Simulation summary

[r2SCAN+rVV10] monoclinic Hg1 Na1 S2 Tl1 [C2/m]: electron mass (along b) = 0.20 m_e, electron mass (normal to the bc plane) = 0.36 m_e, electron mass (along c) = 1.2 m_e
[r2SCAN+rVV10] C8H18N2NiP2S2 [P21/c]: electron mass (at 2° from c) = 4.8 m_e, electron mass (along b) = 24 m_e, electron mass (at 2° from the normal to the bc plane) = 33 m_e
[r2SCAN+rVV10] KTlAl2Br8 [R-3]: electron mass (in the ab plane) = 1.9 m_e, electron mass (along c) = 8.1 m_e
[r2SCAN+U] trigonal Ba1 F9 Ni2 Rb3 [P-3m1]: electron mass (in the ab plane) = 15 m_e, electron mass (along c) = 31 m_e
[r2SCAN meta-GGA] trigonal Ag1 Al1 F6 Mg1 [P-31c]: electron mass (in the ab plane) = 0.62 m_e, electron mass (along c) = 0.58 m_e
[r2SCAN meta-GGA] orthorhombic Ag1 S3 Sc1 Sn1 [Pnma]: electron mass (along c) = 0.87 m_e, electron mass (along b) = 1.0 m_e, electron mass (along a) = 1.4 m_e
[r2SCAN+rVV10] Sn2O3 [C2/m]: electron mass (at 13° from the normal to the bc plane) = 0.31 m_e, electron mass (along b) = 0.39 m_e, electron mass (at 13° from c) = 0.45 m_e
[r2SCAN meta-GGA] La2ScRhO6 [P21/c]: electron mass (at 2° from the normal to the ab plane) = 0.75 m_e, electron mass (across that direction) = 1.6 m_e
[r2SCAN+rVV10] monoclinic Bi1 Rb3 S6 Tm2 [C2/m]: electron mass (at 17° from the normal to the ab plane) = 0.57 m_e, electron mass (along b) = 0.65 m_e, electron mass (at 17° from a) = 0.77 m_e
[r2SCAN+rVV10] orthorhombic Al1 Cs2 K1 Sb2 [Ibam]: electron mass (along c) = 0.30 m_e, electron mass (along a) = 0.68 m_e, electron mass (along b) = 0.68 m_e
[r2SCAN+rVV10] rhombohedral Br8 Ca3 Eu1 [R-3m]: electron mass (in the ab plane) = 0.56 m_e
[r2SCAN meta-GGA] monoclinic Mg2 Pt3 Sb3 Ta1 [Cc]: electron mass (at 14° from [10−1]) = 0.21 m_e, electron mass (along b) = 0.30 m_e, electron mass (at 14° from [101]) = 0.34 m_e
[r2SCAN meta-GGA] triclinic O9 S2 U1 [P-1]: electron mass (at 34° from c) = 19 m_e, electron mass (at 4° from b) = 44 m_e
[r2SCAN meta-GGA] monoclinic Na2 S6 Si2 Zn1 [Cc]: electron mass (at 4° from [10−1]) = 0.83 m_e, electron mass (along b) = 1.3 m_e, electron mass (at 25° from the normal to the bc plane) = 1.7 m_e
[r2SCAN+rVV10] monoclinic C13H10Br2N2 [C2/c]: electron mass (at 5° from a) = 1.6 m_e, electron mass (along b) = 2.7 m_e, electron mass (at 5° from the normal to the ab plane) = 24 m_e
[r2SCAN+rVV10] monoclinic K3 La2 Sc1 Se6 [C2/m]: electron mass (along b) = 0.65 m_e, electron mass (at 10° from the normal to the bc plane) = 0.73 m_e, electron mass (at 10° from c) = 0.95 m_e
[r2SCAN+rVV10] triclinic C15H10O2 [P-1]: electron mass (at 14° from [111]) = 3.4 m_e, electron mass (at 17° from b) = 22 m_e, electron mass (at 30° from [10−1]) = 36 m_e
[r2SCAN+rVV10] monoclinic C12H10HgSe2 [P21/c]: electron mass (along b) = 1.3 m_e, electron mass (along c) = 2.7 m_e, electron mass (normal to the bc plane) = 23 m_e
[r2SCAN+rVV10] monoclinic ordered Hf0.5Zr0.5S2 [C2/m]: electron mass (along b) = 0.40 m_e, electron mass (at 6° from c) = 0.47 m_e, electron mass (at 6° from the normal to the bc plane) = 0.85 m_e
[r2SCAN meta-GGA] monoclinic Bi2 Ca1 O4 [Cm]: electron mass (along b) = 2.3 m_e, electron mass (normal to the bc plane) = 3.3 m_e, electron mass (along c) = 18 m_e
[r2SCAN meta-GGA] tetragonal Ag1 Eu1 Mo2 O8 [I-4]: electron mass (in the ab plane) = 24 m_e
[r2SCAN+U+rVV10] tetragonal Cl5 Cs1 K2 Mn1 [I4/mcm]: electron mass (in the ab plane) = 34 m_e
[r2SCAN meta-GGA] rhombohedral Ca3 In2 O18 Se6 [R-3c]: electron mass (in the ab plane) = 1.2 m_e, electron mass (along c) = 2.2 m_e
[r2SCAN+rVV10] monoclinic Ag2 Rb2 S2 Se2 Zr1 [C2]: electron mass (along b) = 0.38 m_e, electron mass (at 15° from a) = 0.39 m_e, electron mass (at 15° from the normal to the ab plane) = 0.52 m_e